Computed values

With GGA-PBEsol, we obtain for Ca2Ti2S3O3 (space group Fmm2) a computed lowest direct band-gap energy E_dir of 0.452 eV.

Calculations on PAt3 (space group R-3) (+0.75% isotropic strain within the (0001) plane) with TASK yield a computed lowest direct band-gap energy E_dir of 1.891 eV.

With MS0, we obtain for C14H8N2Se3 (space group Pca2_1) (under an applied pressure of 4 GPa) a computed lowest direct band-gap energy E_dir of 1.356 eV.

With HSE12s, we obtain for HgZnSSe (space group Cm) a computed lowest direct band-gap energy E_dir of 1.260 eV.

Calculations on C4H3F2N (space group Pbca) with GW (G₀W₀@r2SCAN) yield a computed lowest direct band-gap energy E_dir of 6.192 eV.

Calculations on Li2HPS4 (space group P1) (-3% strain applied along the [100] axis) with PBEsol+D3 yield a computed lowest direct band-gap energy E_dir of 2.541 eV.

Calculations on PdSiSe3 (space group C2/m) (+2% strain applied along the [100] axis) with DSH yield a computed lowest direct band-gap energy E_dir of 2.475 eV.

Calculations on In5GaP4Sb2 (space group Cm) with HSE12s yield a computed lowest direct band-gap energy E_dir of 0.469 eV.

Calculations on ZrS2 (space group P63mc) (on the lattice of ZrSe2) with r2SCAN+D3(BJ) yield a computed lowest direct band-gap energy E_dir of 1.943 eV.

With HSE06+D3, we obtain for C6H4BrPO2 (space group P1) (at 2 GPa) a computed lowest direct band-gap energy E_dir of 3.813 eV.

Calculations on Au2ZnSiS4 (space group Pc) with HSE06 yield a computed lowest direct band-gap energy E_dir of 3.183 eV.

Calculations on C2H4N4 (space group P21/c) (at 1 GPa) with GW (G₀W₀@HSE06) yield a computed lowest direct band-gap energy E_dir of 8.039 eV.